Calculated properties

Q: What does DFT-r2SCAN give for an N vacancy with added 2 F near the interface of SiO2 on GaN(1-100) (0.5 Å into the GaN from interface 1) (remark: one site in one model; the defect moves or rebonds away from this site; includes a wider rearrangement of the stack; not checked against measurements)?
A: The binding energy (positive if bound) relative to 2 separate atoms of interstitial F 5.2 Å into the GaN (Fermi level at the VBM of GaN) is 8.49 eV.